Tersoff (force field) gives SiGe in Pmma (2 + 2 superlattice) a cell volume per atom of 21 Å³/atom. LDA gives AgRbMg2F6 in P4/mmm (SL with (m, n) = (1, 1)) an electron effective mass of 0.61 m_0. PBEsol predicts that VTiNb2Si4 in Pmm2 has a lattice parameter a of 3.270 Å, a lattice constant b of 7.792 Å, a lattice constant c of 4.603 Å, a ρ of 5.619 g/cc, an average nearest-neighbor distance of 2.557 Å and an average distance d_avg from Nb to the 10 nearest atoms of 2.733 Å. r2SCAN gives YGe2 in P6/mmm a formation enthalpy of -0.5 eV per atom.